InY2S (space group P63/mmc) by r²SCAN -> density 5.34 g/cm³, energy above competing phases 40 meV/atom, cohesive energy 4.81 eV/atom, states at Fermi level 0.50 per eV per atom
Au2SnTeS2 (space group Imm2) by r²SCAN+rVV10 -> density 7.42 g/cm³, energy above competing phases 230 meV/atom, cohesive energy 3.35 eV/atom
Bi2Ba3O (space group Pbam), non-spin-polarized by r²SCAN -> density 6.53 g/cm³, cohesive energy 3.91 eV/atom
Ga3ZnCa2 (space group Cm) by r²SCAN -> density 4.73 g/cm³, energy above competing phases 0 meV/atom, cohesive energy 2.91 eV/atom, states at Fermi level 0.31 per eV per atom
Cu3Te2 (space group P21/m) by r²SCAN -> density 7.46 g/cm³, energy above competing phases 24 meV/atom, cohesive energy 3.30 eV/atom, states at Fermi level 0.39 per eV per atom
Sb3AsTe6 (space group Cm) by r²SCAN+D4 -> density 6.26 g/cm³, energy above competing phases 12 meV/atom
Cu15TiLa16Sb32 (space group I-42m) by r²SCAN+rVV10 -> density 7.41 g/cm³, energy above competing phases 8 meV/atom, cohesive energy 4.35 eV/atom, states at Fermi level 0.19 per eV per atom
Nb8Ti7YC16 (space group P-1) by r²SCAN -> density 6.40 g/cm³, energy above competing phases 41 meV/atom, cohesive energy 7.34 eV/atom, states at Fermi level 0.30 per eV per atom
PtZn15O16 (space group Cm) by GGA-PBEsol -> density 6.26 g/cm³, energy above competing phases 101 meV/atom
gadolinium zirconate (space group Fd-3m) by r²SCAN+rVV10 -> density 6.90 g/cm³, energy above competing phases 18 meV/atom, cohesive energy 7.47 eV/atom
Mg2As2O7 (space group C2) by r²SCAN+U -> density 3.97 g/cm³ [experimental value: Mg2As2O7 (thortveitite type, C2/m): density 3.982 g/cm³ (directly measured density)]
Pb3(PO4)2 (space group C2/c) by r²SCAN -> density 6.80 g/cm³, energy above competing phases -18 meV/atom, cohesive energy 4.99 eV/atom [experimental value: density 7.45 g/cm³]